SCAN gives CuAl (R-3m, rhombohedral) a theoretical VBM–CBM gap of 0.00 eV. Measurements on CuAl (body-centered orthorhombic) find a band gap of 0 eV (metallic, no gap).
HSE06 gives Mg2CoCu3O6 (Pm) (spins up-up-down) (remark: doubtful: the run may have ended in a false, metastable or unconverged electronic or spin state) a theoretical VBM–CBM gap of 0.51 eV.
r2SCAN gives V3FeAl2C2 (P3m1, trigonal) ((0001) biaxial strain, ε = -1%) an atomic volume of 11.4 Å^3/atom.
HSE06 predicts that Y2CoCrO6 (R-3, rhombohedral) (remark: doubtful) has an electron effective mass m* of 1.25 m_0.
PBEsol gives MoPt5 (P4/mmm, tetragonal) (same cell size and shape as CrPt5) a DOS near EF (about ±0.2 eV) of 1.145 states/eV per atom.
revPBE0 gives ordered Sn0.625Ge0.375O (I4mm, tetragonal) a theoretical smallest direct gap of 1.766 eV and an optical transition energy (median) of 5.979 eV.
r2SCAN predicts that Ni4SnSb (P4mm, tetragonal) (applied [001]–[110] shear of +3%) has a theoretical VBM–CBM gap of 0.00 eV.
LDA gives Cs2CdTiO4 (I-4) a theoretical VBM–CBM gap of 3.36 eV.
r2SCAN gives VNi2Si (P21/m, monoclinic) (at a pressure of 20 GPa) a lattice constant a of 4.782 Å, a lattice constant b of 3.667 Å, a lattice parameter c of 5.013 Å, a crystallographic density Dx of 7.703 g/cc, an average nearest-neighbor distance ⟨dNN⟩ of 2.292 Å and a minimum distance from Ni to its nearest neighbors of 2.212 Å.
r2SCAN gives Mg4RhPd2Ag (R-3m, rhombohedral) ((11-20) biaxial strain, ε = +1.5%) an atomic volume of 16.2 Å^3/atom.
LDA gives delafossite silver indium oxide a lowest ω_opt(Γ) (< 0 if imaginary) of 81.60 1/cm.
HLE17 predicts that Ag2Bi2ZrO4Se2 (I4/mmm, tetragonal) has a theoretical VBM–CBM gap of 1.37 eV.
PBEsol gives HfPd9Ga2 (P4/mmm, tetragonal) (remark: without LO-TO splitting) a highest Γ-point phonon frequency of 223 1/cm.
r2SCAN+rVV10+SOC gives ordered Sr0.5Ca0.5PdAl2Si (C2, monoclinic) ((100) biaxial strain, ε = +1.2%) a DOS near EF (about ±0.2 eV) of 0.266 states/eV per atom.
Stillinger-Weber (force field) predicts that ordered ZnS0.5Se0.5 (Pmn21, orthorhombic) has a relative energy E_rel (reference: Pm ordering) of -1.158 meV atom⁻¹.
HSE12s predicts that ordered Hf2Fe2CuRhAl0.5In1.5 (Fmm2, orthorhombic) (biaxially strained by +1% in the (001) plane, cell otherwise fixed) has a DOS near EF (about ±0.4 eV) of 0.258 states/eV per atom and a spin polarisation of the electronic states near the Fermi level of 10.82 %.
PBEsol gives BaPdRhGe2 (F222, orthorhombic) (at a pressure of 1 GPa) a DOS near EF (about ±0.4 eV) of 0.600 states/eV per atom.
PBEsol gives lead metastannate (PbSnO3) (R-3, rhombohedral) (same cell size and shape as CaSnO3) an elastic stiffness c11 of 258.3 GPa, an elastic stiffness c12 of 172.1 GPa, an elastic stiffness c13 of 61.73 GPa, an elastic stiffness c33 of -11.38 GPa and an elastic stiffness c44 of 36.34 GPa.
TPSS gives Ga4BPAs4 (Imm2, orthorhombic) (remark: doubtful: it includes the strain energy of another functional's geometry) a formation energy per atom of -0.17 eV atom⁻¹.
r2SCAN gives ordered Ba1.5Sr0.5VO4 (Amm2, orthorhombic) a DOS near EF (about ±0.4 eV) of 0.268 states/eV per atom, a spin polarisation of the electronic states near the Fermi level of 97.85 % and a maximum local spin moment of 1.029 μ_B.
MACE-MPA-0 (machine-learned potential) predicts that GdAsO4 (I41/a) has a formation energy per atom of -2.50 eV atom⁻¹.
BEEF-vdW predicts that ordered Ti0.5Zr0.5SSe (C2/m, monoclinic) has a formation energy per atom of -1.32 eV atom⁻¹.
r2SCAN predicts that tungsten trioxide (WO3) (Pbcn, orthorhombic) (+2.4% uniaxial strain parallel to [001]) (remark: doubtful) has an electron effective mass m* of 0.46 m_0. Experimentally, unstrained WO3 (P21/c) has an electron mass of 0.9 m_e (298 K, approximate value).
HSE06 gives Rb3RhH6 (Fm-3m, cubic) (at a pressure of 1.5 GPa) an atomic volume of 15.7 Å^3/atom.
r2SCAN+rVV10 predicts that TaPt2S3Se3 (P3m1) has a DOS near EF (about ±0.2 eV) of 0.247 states/eV per atom.
r2SCAN gives CaIn5O8 (F-43m, cubic) a DOS near EF (about ±0.4 eV) of 0.087 states/eV per atom.
evGW0@r2SCAN gives ordered AuAl0.5Ga0.5S0.5Se1.5 (P1, triclinic) (same cell size and shape as Ag2AlGaSSe3) a theoretical VBM–CBM gap of 2.46 eV.
LDA gives Ca3V2O7 (I4/mmm) a DOS near EF (about ±0.4 eV) of 0.291 states/eV per atom.
LDA+U predicts that cubic perovskite thallium manganese fluoride (-1% uniaxial strain parallel to [001]) (remark: doubtful) has a harmonic mean of the directional hole effective masses of 3.204 m_0.
r2SCAN gives RuCoPtPd (Pmmm, orthorhombic) a magnetic moment per atom of 1.16 μB per atom.
HSE12s predicts that RuPt6Ni (P4/mmm, tetragonal) (same cell size and shape as RuIr6Ni) has a DOS near EF (about ±0.2 eV) of 0.453 states/eV per atom and a spin polarisation of the electronic states near the Fermi level of -1.84 %.
PBEsol gives Ba2Mg2Sb3 (C2/m, monoclinic) (remark: doubtful: the gap is so narrow that the bands may be inverted) a harmonic mean of the directional hole effective masses of 0.378 m_0.